DFT results

Si(111), with one H on each top Si atom, recoil ejection of H from the surface, kick along the outward normal to the H atom, which has 1 H-Si bond to the surface and is outermost, 1.15 nm² cell at 0 K
functional: r2SCAN molecular dynamics
remark: this method missed its lab check on differences between elements' cohesive energies; from the kinematics of one elastic head-on hit from behind, so not a sputtering threshold
minimum He ion energy to give the threshold recoil: 5.52 eV
minimum Ne ion energy to give the threshold recoil: 19.6 eV
minimum Ar ion energy to give the threshold recoil: 36.9 eV
minimum Kr ion energy to give the threshold recoil: 75.5 eV
minimum Xe ion energy to give the threshold recoil: 117 eV
minimum electron energy to give the threshold recoil: 1.63 keV